First-principles data

- Ag2HgS3SeSn in Cm: r²SCAN magnetic moment 0.0 μB per atom
- MgO6Sr2Te in C2/m: r2SCANh magnetic moment 0.0 μB per atom
- Sn5Ta3O12F in P63/m: r²SCAN magnetic moment 0.0 μB per atom
- In9N9Ra19 in C2/m: r2SCAN+rVV10 magnetic moment 0.0 μB per atom